Relaxed structures from a DFT study of an O vacancy near the interface of HfO2/SiO2 on Si(001)

They can include metastable forms and reference structures, such as a clean host or a free molecule. Learned potentials proposed many of the starting structures, and made any amorphous part.

A periodic cell (H4Hf33O129Si122, charge +1, net moment 1 μB), relaxed in r2SCAN:
288
Lattice="10.8885 0 0 0 10.8885 0 1.0762 -0.3654 37.9438" pbc="T T T"
O 2.841 2.737 0.156
Si 4.021 3.862 0.241
O 8.322 8.122 0.204
Si 9.471 9.27 0.229
Si 2.01 7.051 0.342
Si 1.585 1.729 0.394
Si 4.108 9.398 0.392
Si 7.493 1.809 0.517
Si 7.206 6.974 0.476
Si 9.177 3.588 0.573
Si 0.247 8.149 1.53
Si 2.829 0.057 1.602
Si 5.669 2.793 1.632
Si 8.478 0.032 1.676
Si 3.028 5.467 1.704
Si 5.634 8.202 1.726
Si 0.092 2.771 1.833
Si 8.311 5.386 1.788
Si 4.272 1.388 2.954
Si 1.557 4.162 3.043
Si 9.788 6.799 2.977
Si 1.53 9.536 2.98
Si 7.038 9.582 3.017
Si 6.921 4.109 3.141
Si 4.34 6.811 3.106
Si 9.772 1.302 3.166
Si 5.632 0.036 4.368
Si 2.926 2.745 4.364
Si 8.344 2.713 4.431
Si 0.214 5.492 4.43
Si 2.911 8.196 4.378
Si 8.404 8.174 4.355
Si 5.64 5.474 4.522
Si 0.249 10.844 4.475
Si 4.287 9.551 5.746
Si 1.601 1.377 5.77
Si 6.98 1.367 5.77
Si 4.249 4.087 5.788
Si 9.731 4.096 5.761
Si 1.568 6.848 5.769
Si 7.056 6.843 5.787
Si 9.734 9.504 5.78
Si 8.361 0.001 7.111
Si 0.212 2.733 7.128
Si 5.634 2.735 7.134
Si 2.909 5.476 7.133
Si 5.661 8.197 7.132
Si 2.949 0.024 7.151
Si 8.39 5.456 7.156
Si 0.204 8.164 7.157
Si 4.311 1.384 8.515
Si 9.715 1.365 8.47
Si 1.56 4.119 8.486
Si 6.998 4.088 8.491
Si 4.295 6.814 8.485
Si 9.742 6.813 8.529
Si 1.57 9.533 8.49
Si 7.026 9.55 8.499
Si 11.055 -0.017 9.831
Si 2.953 2.788 9.841
Si 5.691 0.029 9.871
Si 8.346 2.711 9.855
Si 11.096 5.448 9.886
Si 5.648 5.451 9.865
Si 2.95 8.185 9.858
Si 8.366 8.18 9.882
Si 1.562 1.381 11.075
Si 9.683 4.089 11.196
Si 1.584 6.825 11.217
Si 6.988 6.819 11.227
Si 4.354 9.538 11.198
Si 7.024 1.362 11.288
Si 4.316 4.108 11.275
Si 9.705 9.54 11.268
Si 2.965 0.088 12.416
Si 11.061 2.658 12.444
Si 2.963 5.519 12.613
Si 8.338 5.461 12.592
Si 5.68 8.186 12.644
Si 11.108 8.175 12.588
Si 8.327 -0.037 12.704
Si 5.676 2.733 12.669
Si 1.528 4.047 13.717
Si 1.668 9.606 13.754
Si 4.279 1.315 13.942
Si 9.785 1.324 13.932
Si 9.734 6.817 13.942
Si 7.011 4.12 14.043
Si 4.25 6.924 14.054
Si 7.002 9.486 14.166
Si 2.622 2.526 15.083
Si 10.941 5.186 15.092
Si 0.557 0.183 15.184
Si 8.729 2.962 15.211
Si 3.276 8.778 15.242
Si 5.844 5.769 15.332
Si 5.096 10.408 15.259
Si 8.245 7.849 15.479
O 1.564 1.395 15.61
O 9.846 4.082 15.679
O 7.059 6.768 15.764
H 0.848 5.813 16.169
O 3.05 3.343 16.414
O 8.184 2.177 16.53
O 11.201 10.245 16.576
H 5.377 -0.046 16.656
O 5.096 5.427 16.733
O 2.487 8.653 16.699
O 8.914 8.104 16.957
Si 1.284 9.363 17.561
O 6.471 3.562 17.855
Si 7.85 2.726 18.024
Si 2.585 3.388 17.97
O 10.028 5.917 17.98
O 1.06 3.982 18.077
Si 5.311 4.655 18.135
Si 9.785 7.505 18.208
O 11.225 8.244 18.235
O 9.216 3.483 18.502
O 2.679 1.899 18.563
O 3.824 4.216 18.644
Si 10.496 4.504 18.656
O 1.968 10.268 18.707
O 7.419 1.527 18.988
O 5.958 5.572 19.297
Si 2.074 0.772 19.54
O 8.999 7.745 19.63
O 0.572 1.294 19.895
O 6.664 10.083 19.989
O 10.725 4.764 20.22
Si 7.528 0.558 20.268
O 9.13 0.28 20.421
Si 6.397 5.199 20.817
O 2.943 0.597 20.882
Si 10.388 1.048 21.056
O 7.84 4.54 21.08
Si 9.204 8.006 21.226
Hf 6.001 8.816 21.33
O 5.292 4.166 21.441
O 6.395 6.678 21.507
O 10.383 8.964 21.565
O 7.085 1.215 21.664
O 3.261 5.768 21.662
Hf 9.724 4.48 21.839
O 10.034 2.433 21.898
O 4.149 8.241 21.88
O 9.329 6.597 22.079
O 7.869 8.591 22.058
O 2.86 3.151 22.173
Si 3.896 4.376 22.196
O 1.552 7.7 22.156
O 11.032 0.288 22.336
Si 3.018 7.193 22.373
O 5.386 10.295 22.588
Hf 3.161 1.044 22.802
O 11.304 4.831 23.146
Hf 0.696 9.241 23.122
Hf 7.593 6.661 23.337
O 2.584 9.965 23.29
Hf 6.58 0.858 23.554
O 4.91 1.974 23.601
O 1.591 1.82 23.732
O 6.48 5.032 23.812
O 3.844 4.617 23.851
O 8.869 4.879 23.947
Hf 10.435 1.543 23.957
O 8.411 1.991 24.007
O 5.886 7.636 24.032
O 3.353 7.217 24.051
Hf 4.438 9.207 24.135
Hf 1.853 3.835 24.171
Hf 10.44 6.044 24.736
O 11.475 7.836 24.664
O 10.638 10.604 24.732
O 8.741 7.468 24.793
O 6.219 10.156 24.907
Hf 7.509 3.618 25.003
Hf 5.047 5.937 24.977
O 3.716 0.347 25.058
O 10.998 3.086 25.248
O 1.387 5.486 25.475
O 6.588 1.679 25.559
Hf 4.551 2.21 25.744
O 2.719 3.017 25.901
O 5.598 4.027 25.908
Hf 2.164 7.32 26.016
O 3.721 8.776 26.037
O 6.704 6.292 26.322
O 3.771 6.013 26.514
O 8.602 9.777 26.538
O 9.796 6.006 26.609
Hf 6.813 -0.229 26.773
Hf 8.306 7.599 26.788
Hf 10.524 10.425 26.785
O 1.455 0.781 26.852
O 7.999 3.766 26.897
O 1.283 9.118 26.875
Hf 3.022 10.48 26.905
O 9.92 1.458 27.02
Hf 0.928 2.723 27.137
O 4.694 0.879 27.356
O 6.493 8.827 27.57
Hf 6.519 4.923 27.872
O 9.981 7.941 28.031
O 1.972 6.904 28.089
O 7.257 1.155 28.202
O 10.384 3.919 28.182
O 2.218 3.804 28.321
Hf 8.878 2.496 28.375
O 4.912 3.661 28.401
Hf 3.392 5.461 28.484
O 8.03 6.172 28.55
Hf 9.961 5.852 28.745
O 5.225 6.388 28.855
O 2.773 9.731 28.871
O 10.619 10.331 28.868
Hf 0.84 8.515 28.979
Hf 5.603 1.914 29.235
O 0.881 1.886 29.332
O 7.308 3.495 29.397
Hf 5.763 8.327 29.388
O 5.42 10.508 29.68
O 3.714 1.523 29.878
O 11.087 6.922 30.11
Hf 2.329 2.94 30.174
O 9.255 1.872 30.266
O 3.009 4.996 30.41
O 7.372 8.189 30.374
Hf 3.618 10.384 30.514
Hf 10.864 0.487 30.579
O 9.617 4.612 30.752
O 4.396 8.483 30.885
O 0.901 9.35 30.892
O 5.76 2.659 31.226
Hf 7.897 3.281 31.388
O 1.891 0.867 31.57
O 1.175 3.653 31.742
Si 7.71 8.418 31.936
Si 10.651 4.46 31.979
O 7.125 4.997 32.075
Hf 11.161 7.834 32.12
O 2.423 7.211 32.242
O 9.17 7.851 32.204
O 9.862 0.115 32.28
O 7.452 9.969 32.282
Si 4.581 2.914 32.413
Hf 2.622 5.184 32.446
O 7.769 1.73 32.589
O 11.287 5.793 32.615
O 3.287 9.934 32.697
O 4.105 1.371 32.844
O 6.5 7.626 32.781
Si 8.379 0.275 32.894
O 4.733 5.98 32.905
Hf 4.058 8.001 32.946
Si 2.71 0.55 32.966
O 9.809 3.563 33.075
Si 6.384 5.969 33.093
O 5.347 3.446 33.817
O 11.214 8.7 33.913
O 1.871 0.785 34.298
O 2.475 5.181 34.412
O 8.223 0.097 34.52
O 7.167 5.858 34.522
Si 9.98 3.443 34.731
O 3.414 7.623 34.803
O 11.492 2.892 35.114
O 9.259 7.471 35.246
O 3.45 2.544 35.347
O 8.77 2.532 35.258
Si 5.069 2.849 35.308
O 9.629 4.922 35.272
Si 10.767 8.123 35.337
O 6.165 1.629 35.45
Si 1.932 1.948 35.437
Si 2.45 6.445 35.414
Si 7.766 1.279 35.517
Si 8.48 6.067 35.462
O 11.826 6.96 35.718
O 5.401 3.82 36.596
O 10.82 9.209 36.586
O 1.849 1.24 36.903
O 2.876 5.889 36.892
O 8.083 0.809 37.031
O 7.866 5.994 36.971
H 5.831 9.607 37.128
H 10.754 3.68 37.208
O 4.099 7.897 37.875

A periodic cell (H4Hf33O129Si122), relaxed in r2SCAN:
288
Lattice="10.8885 0 0 0 10.8885 0 1.0762 -0.3654 37.9438" pbc="T T T"
O 2.876 2.751 0.113
O 8.321 8.117 0.176
Si 4.042 3.888 0.294
Si 9.467 9.27 0.251
Si 1.613 1.751 0.39
Si 2.013 7.064 0.367
Si 4.116 9.396 0.406
Si 7.214 6.967 0.487
Si 7.522 1.81 0.589
Si 9.193 3.586 0.595
Si 0.251 8.16 1.533
Si 2.84 0.067 1.594
Si 8.498 0.023 1.711
Si 5.681 2.801 1.653
Si 3.032 5.484 1.724
Si 5.644 8.198 1.728
Si 0.119 2.772 1.832
Si 8.325 5.393 1.793
Si 4.279 1.39 2.968
Si 9.797 6.806 2.992
Si 1.541 9.547 2.985
Si 7.042 9.577 3.038
Si 1.567 4.167 3.064
Si 4.355 6.819 3.126
Si 9.801 1.305 3.182
Si 6.94 4.117 3.158
Si 5.638 0.036 4.372
Si 2.937 2.749 4.369
Si 8.363 2.714 4.43
Si 0.223 5.5 4.435
Si 2.921 8.205 4.376
Si 8.414 8.175 4.362
Si 0.27 -0.041 4.484
Si 5.656 5.48 4.53
Si 1.617 1.383 5.784
Si 6.992 1.372 5.772
Si 4.26 4.091 5.795
Si 9.742 4.101 5.769
Si 7.068 6.848 5.801
Si 1.579 6.858 5.774
Si 9.746 9.509 5.787
Si 4.293 9.555 5.757
Si 8.371 0.006 7.105
Si 0.222 2.738 7.125
Si 5.647 2.738 7.128
Si 2.919 5.483 7.126
Si 5.669 8.202 7.13
Si 2.96 0.029 7.154
Si 8.401 5.459 7.157
Si 0.214 8.169 7.155
Si 4.324 1.39 8.518
Si 9.724 1.371 8.47
Si 1.57 4.126 8.485
Si 7.006 4.091 8.492
Si 4.302 6.82 8.487
Si 9.753 6.818 8.531
Si 1.578 9.538 8.494
Si 7.036 9.557 8.498
Si 11.063 -0.012 9.823
Si 8.354 2.716 9.846
Si 2.963 2.795 9.829
Si 5.702 0.034 9.863
Si 5.655 5.455 9.856
Si 11.105 5.452 9.879
Si 2.957 8.189 9.852
Si 8.375 8.186 9.871
Si 1.569 1.39 11.068
Si 9.69 4.094 11.191
Si 1.591 6.829 11.215
Si 6.996 6.825 11.219
Si 4.361 9.545 11.194
Si 7.033 1.368 11.283
Si 4.323 4.114 11.269
Si 9.712 9.546 11.263
Si 2.973 0.096 12.398
Si 11.067 2.665 12.428
Si 2.97 5.522 12.603
Si 8.346 5.47 12.572
Si 5.686 8.19 12.628
Si 11.115 8.182 12.577
Si 8.335 -0.03 12.693
Si 5.683 2.738 12.655
Si 1.533 4.049 13.711
Si 1.675 9.616 13.744
Si 4.284 1.322 13.931
Si 9.791 1.334 13.925
Si 9.737 6.824 13.934
Si 7.019 4.13 14.027
Si 4.259 6.927 14.047
Si 7.006 9.491 14.155
Si 2.625 2.524 15.066
Si 10.942 5.19 15.075
Si 0.562 0.191 15.162
Si 8.734 2.977 15.187
Si 3.283 8.781 15.22
Si 5.098 10.409 15.241
Si 5.854 5.772 15.311
Si 8.241 7.855 15.461
O 1.572 1.396 15.617
O 9.849 4.091 15.687
O 7.061 6.773 15.774
H 0.843 5.817 16.158
O 3.053 3.34 16.408
O 8.178 2.196 16.515
H 5.372 -0.047 16.643
O 11.197 10.252 16.562
O 5.112 5.41 16.719
O 2.492 8.658 16.689
O 8.908 8.115 16.952
Si 1.283 9.367 17.532
O 6.463 3.545 17.898
Si 7.854 2.723 18.009
Si 2.581 3.396 17.954
O 10.018 5.927 17.988
O 1.057 3.992 18.076
Si 5.306 4.652 18.122
Si 9.783 7.52 18.191
O 11.225 8.252 18.226
O 9.213 3.485 18.508
O 2.661 1.913 18.571
O 3.817 4.222 18.639
Si 10.49 4.51 18.64
O 1.959 10.27 18.695
O 7.455 1.504 18.969
O 5.943 5.578 19.292
Si 2.054 0.771 19.521
O 9.008 7.764 19.628
O 11.44 1.281 19.899
O 6.654 10.085 19.993
O 10.718 4.762 20.214
Si 7.52 0.56 20.262
O 9.112 0.27 20.475
Si 6.379 5.196 20.806
O 2.922 0.595 20.87
Si 10.382 1.048 21.073
O 7.823 4.54 21.086
Si 9.195 8.011 21.223
Hf 5.985 8.806 21.315
O 5.273 4.165 21.435
O 6.377 6.673 21.503
O 7.047 1.237 21.645
O 10.362 8.971 21.604
O 3.241 5.768 21.667
Hf 9.714 4.481 21.821
O 10.034 2.437 21.911
O 4.129 8.242 21.883
O 7.849 8.584 22.05
O 9.319 6.597 22.074
O 2.838 3.151 22.163
Si 3.876 4.373 22.188
O 1.532 7.697 22.177
O 11.038 0.297 22.356
Si 3.001 7.192 22.379
O 5.38 10.286 22.581
Hf 3.135 1.047 22.778
O 11.29 4.829 23.146
Hf 0.689 9.249 23.142
Hf 7.576 6.66 23.326
O 2.58 9.969 23.287
Hf 6.568 0.856 23.531
O 4.887 1.963 23.582
O 1.589 1.826 23.745
O 3.83 4.603 23.849
O 6.454 5.035 23.793
O 8.855 4.891 23.947
Hf 10.434 1.552 23.98
O 8.405 1.986 23.997
O 5.87 7.64 24.023
O 3.344 7.212 24.055
Hf 4.424 9.205 24.129
Hf 1.836 3.84 24.18
Hf 10.44 6.065 24.711
O 11.476 7.855 24.688
O 8.742 7.487 24.764
O 10.653 10.616 24.759
O 6.204 10.16 24.898
Hf 7.492 3.625 24.966
Hf 5.019 5.943 24.97
O 3.693 0.348 25.074
O 11.006 3.087 25.271
O 6.569 1.688 25.532
O 1.381 5.495 25.465
Hf 4.534 2.214 25.708
O 2.713 3.028 25.919
O 5.589 4.036 25.896
O 3.709 8.777 26.04
Hf 2.157 7.312 26.056
O 6.707 6.309 26.272
O 3.772 6.031 26.536
O 8.595 9.807 26.513
O 9.811 6.037 26.59
Hf 6.798 -0.227 26.755
O 8.007 3.781 26.85
Hf 8.301 7.626 26.754
Hf 10.52 10.417 26.811
O 1.459 0.785 26.9
O 1.287 9.131 26.903
Hf 3.017 10.477 26.917
O 9.934 1.463 27.017
Hf 0.952 2.726 27.176
O 4.706 0.884 27.335
O 6.508 8.814 27.538
Hf 6.503 4.96 27.827
O 9.988 8.002 27.994
O 1.924 6.884 28.112
O 7.26 1.187 28.159
O 10.384 3.942 28.186
Hf 8.873 2.53 28.308
O 4.914 3.664 28.376
O 2.222 3.785 28.37
Hf 3.37 5.431 28.539
O 8.034 6.226 28.491
Hf 9.967 5.895 28.703
O 5.24 6.369 28.837
O 2.738 9.719 28.899
O 10.589 10.376 28.907
Hf 11.705 8.549 29.015
Hf 5.568 1.909 29.131
O 7.349 3.626 29.335
O 0.85 1.875 29.417
Hf 5.79 8.298 29.368
O 5.442 10.454 29.619
O 3.746 1.476 29.846
O 11.038 6.959 30.118
O 9.159 1.924 30.256
Hf 2.393 2.923 30.284
O 7.4 8.183 30.366
O 3.056 4.999 30.47
Hf 3.658 10.349 30.504
Hf 10.856 0.53 30.621
O 9.55 4.682 30.733
O 4.414 8.438 30.849
O 11.69 9.407 30.945
O 5.831 2.652 31.1
Hf 7.943 3.351 31.242
O 2.018 0.883 31.601
O 1.054 3.664 31.696
Si 7.685 8.394 31.937
Si 10.568 4.48 31.974
O 7.097 4.94 32.082
O 2.367 7.165 32.203
Hf 11.158 7.832 32.159
O 9.16 7.904 32.236
O 9.646 0.398 32.313
O 7.357 9.948 32.283
Hf 2.523 5.074 32.491
Si 5.583 2.216 32.65
O 7.247 1.682 32.701
O 11.192 5.784 32.661
O 3.282 9.867 32.665
O 4.448 1.082 32.83
O 6.492 7.573 32.752
Si 8.185 0.277 32.947
Hf 4.003 7.904 32.916
Si 2.875 0.532 32.961
O 9.698 3.525 33.019
O 4.725 5.907 32.965
Si 6.364 5.929 33.106
O 5.497 3.303 33.861
O 11.189 8.718 33.933
O 2.057 0.803 34.29
O 2.431 5.161 34.451
O 7.173 5.822 34.516
O 8.076 0.074 34.553
Si 9.949 3.396 34.692
O 3.372 7.605 34.782
O 11.473 2.834 35.017
O 8.736 2.474 35.202
O 9.616 4.874 35.237
O 9.254 7.443 35.231
O 3.476 2.624 35.331
Si 1.97 1.98 35.415
Si 5.088 2.864 35.408
Si 2.426 6.436 35.439
Si 10.748 8.125 35.362
Si 8.483 6.037 35.468
Si 7.742 1.251 35.614
O 6.135 1.596 35.591
O 11.803 6.958 35.725
O 5.438 3.876 36.632
O 10.798 9.218 36.592
O 1.877 1.291 36.878
O 2.867 5.9 36.91
O 7.886 5.965 36.974
O 8.152 0.787 37.082
H 5.844 9.599 37.138
H 10.727 3.629 37.192
O 4.107 7.899 37.867

A periodic cell (H4Hf33O129Si122, charge +2), relaxed in r2SCAN:
288
Lattice="10.8885 0 0 0 10.8885 0 1.0762 -0.3654 37.9438" pbc="T T T"
O 2.904 2.837 0.097
O 8.328 8.186 0.11
Si 9.477 9.336 0.226
Si 4.016 4.026 0.31
Si 1.981 7.137 0.397
Si 4.098 9.447 0.392
Si 1.659 1.837 0.476
Si 7.221 7.046 0.473
Si 7.5 1.905 0.611
Si 9.203 3.654 0.614
Si 2.865 0.128 1.617
Si 0.237 8.244 1.55
Si 8.493 0.093 1.683
Si 5.672 2.915 1.659
Si 5.643 8.267 1.712
Si 8.33 5.474 1.787
Si 3.003 5.572 1.762
Si 0.128 2.855 1.871
Si 4.291 1.473 2.974
Si 9.792 6.879 3.002
Si 1.544 9.621 2.998
Si 7.044 9.647 3.024
Si 1.56 4.246 3.105
Si 4.36 6.898 3.132
Si 9.795 1.365 3.178
Si 6.946 4.205 3.163
Si 5.648 0.109 4.37
Si 2.937 2.813 4.383
Si 8.36 2.781 4.427
Si 8.405 8.245 4.364
Si 2.924 8.275 4.385
Si 0.263 0.026 4.491
Si 0.214 5.579 4.457
Si 5.655 5.553 4.538
Si 1.615 1.444 5.79
Si 6.999 1.436 5.774
Si 4.266 4.153 5.8
Si 9.739 4.162 5.775
Si 1.585 6.926 5.785
Si 7.067 6.914 5.808
Si 4.299 9.625 5.756
Si 9.745 9.569 5.79
Si 8.373 0.066 7.108
Si 0.221 2.797 7.13
Si 5.649 2.795 7.133
Si 2.921 5.54 7.131
Si 5.668 8.265 7.135
Si 2.96 0.086 7.158
Si 8.397 5.516 7.162
Si 0.215 8.229 7.162
Si 4.328 1.44 8.52
Si 9.728 1.422 8.474
Si 7.008 4.143 8.496
Si 1.574 4.178 8.485
Si 4.305 6.873 8.489
Si 9.757 6.868 8.532
Si 1.581 9.591 8.5
Si 7.04 9.612 8.498
Si 11.064 0.036 9.829
Si 2.964 2.841 9.828
Si 8.355 2.762 9.848
Si 5.703 0.078 9.865
Si 5.655 5.503 9.859
Si 11.109 5.499 9.878
Si 2.957 8.233 9.856
Si 8.377 8.236 9.869
Si 1.576 1.433 11.067
Si 9.699 4.134 11.187
Si 1.593 6.869 11.218
Si 7.003 6.872 11.214
Si 4.367 9.581 11.195
Si 7.038 1.406 11.283
Si 4.325 4.154 11.267
Si 9.714 9.587 11.265
Si 2.978 0.131 12.392
Si 11.07 2.701 12.427
Si 5.682 2.77 12.648
Si 8.356 5.514 12.559
Si 2.969 5.552 12.603
Si 5.692 8.221 12.633
Si 11.113 8.217 12.578
Si 8.335 0.004 12.697
Si 1.536 4.076 13.714
Si 1.685 9.644 13.733
Si 4.292 1.344 13.926
Si 9.801 1.361 13.922
Si 9.742 6.854 13.938
Si 7.034 4.163 13.998
Si 4.27 6.939 14.044
Si 7.009 9.522 14.163
Si 2.629 2.536 15.052
Si 10.944 5.215 15.077
Si 0.571 0.21 15.157
Si 8.738 3.012 15.164
Si 3.291 8.789 15.199
Si 5.095 10.431 15.244
Si 5.871 5.777 15.301
Si 8.236 7.874 15.463
O 1.576 1.415 15.628
O 9.851 4.117 15.7
O 7.054 6.796 15.785
H 0.842 5.841 16.165
O 3.075 3.348 16.396
O 8.138 2.234 16.478
H 5.356 -0.024 16.649
O 11.202 10.251 16.553
O 5.165 5.347 16.713
O 2.483 8.622 16.657
O 8.902 8.11 16.968
Si 1.284 9.339 17.495
Si 2.587 3.383 17.929
Si 7.857 2.682 17.995
O 6.442 3.468 18.021
O 10.019 5.904 17.992
O 1.057 3.959 18.055
Si 5.303 4.611 18.124
Si 9.791 7.498 18.177
O 11.227 8.239 18.222
O 2.677 1.897 18.547
O 9.211 3.45 18.506
O 3.806 4.212 18.644
Si 10.491 4.474 18.603
O 1.987 10.228 18.661
O 7.55 1.398 18.912
O 5.922 5.559 19.302
Si 2.079 0.732 19.46
O 9.03 7.711 19.641
O 0.576 1.225 19.873
O 6.698 9.994 19.957
Si 7.574 0.467 20.205
O 10.724 4.701 20.191
O 9.154 0.141 20.474
O 2.949 0.544 20.817
Si 6.377 5.122 20.785
Si 10.42 0.945 21.037
O 7.824 4.472 21.071
Si 9.214 7.923 21.229
Hf 6.011 8.719 21.256
O 5.306 4.064 21.439
O 6.37 6.577 21.535
O 7.091 1.159 21.585
O 3.276 5.666 21.687
O 10.369 8.873 21.67
Hf 9.71 4.378 21.761
O 10.044 2.325 21.893
O 4.176 8.145 21.966
O 7.848 8.484 22.045
O 9.343 6.503 22.086
O 2.832 3.078 22.159
Si 3.913 4.267 22.189
O 1.571 7.596 22.217
O 11.106 0.209 22.329
Si 3.039 7.079 22.41
O 5.402 10.201 22.517
Hf 3.143 0.945 22.712
O 11.306 4.721 23.092
Hf 0.731 9.159 23.152
Hf 7.585 6.565 23.311
O 2.618 9.897 23.279
Hf 6.576 0.785 23.448
O 4.878 1.866 23.513
O 1.622 1.72 23.768
Hf 10.437 1.444 23.912
O 3.878 4.462 23.867
O 8.872 4.778 23.936
O 6.478 4.958 23.858
O 8.42 1.894 23.997
Hf 1.857 3.744 24.106
O 3.38 7.053 24.076
O 5.909 7.528 24.096
Hf 4.476 9.102 24.095
Hf 10.494 5.955 24.613
O 11.495 7.775 24.714
O 8.798 7.344 24.763
O 6.298 10.081 24.805
O 10.603 10.521 24.774
Hf 7.511 3.539 24.976
Hf 5.035 5.851 25.018
O 3.782 0.245 25.101
O 10.977 2.99 25.216
O 1.416 5.388 25.392
O 6.548 1.632 25.484
Hf 4.52 2.201 25.634
O 2.676 2.995 25.936
O 5.61 3.98 25.939
O 3.624 8.67 25.937
Hf 2.161 7.206 26.055
O 9.917 5.859 26.546
O 6.71 6.359 26.45
O 3.78 5.889 26.599
Hf 6.769 -0.216 26.672
O 8.493 9.565 26.739
Hf 8.503 7.392 26.751
Hf 10.504 10.284 26.819
O 7.967 3.748 26.887
O 1.337 9.076 26.931
Hf 3.148 10.398 26.926
O 1.483 0.707 27.047
O 9.895 1.324 27.043
Hf 0.927 2.644 27.035
O 4.617 1.047 27.32
O 5.602 9.389 27.551
Hf 6.561 4.971 27.962
O 10.177 7.817 27.953
O 1.907 6.705 28.109
O 7.083 1.193 28.167
O 10.377 3.733 28.187
Hf 8.754 2.428 28.257
O 2.051 3.7 28.529
O 4.934 3.752 28.461
Hf 3.45 5.256 28.552
O 8.254 6.095 28.553
Hf 10.2 5.773 28.686
O 5.18 6.464 28.907
O 3.01 9.453 28.861
O 10.581 10.189 28.892
Hf 0.989 8.492 28.972
Hf 5.35 1.76 29.209
Hf 5.383 8.499 29.323
O 3.33 1.421 29.514
O 7.445 3.655 29.458
O 5.207 -0.162 29.981
O 7.21 8.58 29.997
O 8.932 1.655 30.184
O 11.202 6.951 30.154
O 11.54 1.682 30.261
Hf 2.211 2.834 30.389
O 3.387 4.663 30.586
Hf 3.311 10.481 30.612
Hf 10.365 0.219 30.695
O 9.869 4.52 30.743
O 1.22 9.531 30.899
O 4.302 8.575 31.018
O 5.416 2.539 31.182
Hf 8.218 3.359 31.256
O 9.483 8.884 31.382
Si 7.862 8.733 31.465
O 2.739 1.39 31.913
O 1.393 4.144 32.003
Si 10.739 4.672 32.136
O 7.183 4.823 32.065
Hf 11.202 7.942 32.085
O 7.307 10.098 32.189
O 2.448 7.061 32.303
O 7.356 7.488 32.367
O 9.562 0.554 32.54
Hf 3.195 5.221 32.544
O 7.277 1.884 32.707
Si 5.632 2.279 32.747
O 10.647 6.144 32.725
O 3.281 10.022 32.809
Si 6.738 6.099 32.936
O 5.07 6.326 32.85
Si 8.057 0.379 33.03
Hf 3.954 8.139 33.023
O 9.893 3.578 33.058
Si 3.205 0.685 33.282
O 4.792 1.057 33.415
O 5.212 3.557 33.74
O 11.113 8.814 33.845
O 2.614 5.242 34.403
O 7.277 5.92 34.441
O 2.152 0.828 34.456
O 7.775 0.159 34.595
Si 10.019 3.438 34.743
O 3.394 7.681 34.84
O 8.826 2.451 35.143
O 11.528 2.897 35.091
O 9.273 7.514 35.185
O 9.636 4.903 35.282
Si 10.757 8.191 35.307
O 3.422 2.784 35.367
Si 5.006 3.141 35.405
Si 1.977 2.038 35.54
O 6.174 2.003 35.535
Si 8.537 6.104 35.474
Si 2.441 6.482 35.453
O 11.804 6.982 35.536
Si 7.687 1.407 35.642
O 10.866 9.246 36.55
O 5.316 4.14 36.637
O 2.784 5.961 36.933
O 7.885 6.047 36.946
O 1.891 1.348 36.981
O 8.053 0.918 37.099
H 5.802 9.648 37.105
H 10.735 3.685 37.206
O 4.085 7.948 37.847
